Task: estimate the r²SCAN result for Be$_{5}$CaP$_{4}$ in P6$_{3}$mc, No. 186.
Answer: density 2.36 g/cm³, energy above competing phases 51 meV/atom and cohesive energy 4.01 eV/atom

Task: estimate the r²SCAN result for Ga$_{2}$CuSi$_{2}$ in P-4m2, No. 115.
Answer: formation energy 0.15 eV/atom

Q: What does r²SCAN give for the (111) Al$_{3}$Pt$_{2}$Si surface in Pn-3m, No. 224?
A: The surface energy is 1.31 J/m2.

Q: What does r²SCAN give for MgVMo3N6 in P-31m?
A: The formation energy is -0.85 eV/atom.